Calculated properties

rutile TiO2 in P42/mnm, No. 136, Ti-site Mg, net spin moment: 1 μB for charge -1, 0 μB for charge -2 | DD-r2SCAN (remark: one charge is never the lowest (negative U); depends on the cell's size; the host also self-traps holes; such values missed their lab check) | vertical photoionisation energy for hole release from charge state -1: 1.88 eV
HfZrO4 in Pc, La on Hf's site, net spin 3 μB at charge +2 and 2 μB at charge +1 | HISS (remark: the same atoms are lower as another defect; the spin is unsure; the host also self-traps holes; such values missed their lab check) | vertical photoionisation energy for hole release from charge state +2: 2.33 eV
monoclinic HfO2 in P21/c, Ti on Hf's site next to interstitial Li, net spin 1 μB at charge 0 and 2 μB at charge -1 | r2SCAN (remark: such energies were too low in their lab check) | vertical defect-to-conduction-band transition energy, initial charge -1: 1.31 eV
Si2N2O in Cmc21, No. 36, O-site F, net spin moment: 0 μB for charge +1, 1 μB for charge 0 | r2SCAN (remark: one charge is never the lowest (negative U); such energies were too low in their lab check) | vertical defect-to-conduction-band transition energy, initial charge 0: 4.38 eV | vertical optical emission energy, defect to valence band, charge 0 before capture: 1.25 eV